Simulation summary

| compound | symmetry | method | result |
|---|---|---|---|
| C24H30O18P6Tb2 | P-1 | r2SCAN+rVV10 | elastic modulus c24 -1.5 GPa; elastic modulus c25 2.5 GPa; elastic modulus c26 3.8 GPa; elastic modulus c34 -12.5 GPa; elastic modulus c35 -6.8 GPa; elastic modulus c36 -0.8 GPa |
| Li2SrNb2O7 | Cmcm | r²SCAN | elastic modulus c44 123 GPa; elastic modulus c55 65.4 GPa; elastic modulus c66 70.4 GPa |